Calculated properties

## adlayer of atomic Si on Si-terminated ZrSi2(021) (axes c < a < b), A = 0.92 nm²
rev-vdW-DF2 results
remark: lies above a mixture of thinner and denser layers in rev-vdW-DF2
φ (coverage 13.1 nm⁻²): 4.67 eV
mean Bader partial charge summed over each adsorbate, at 13.1 adsorbates per square nanometer: -0.07 e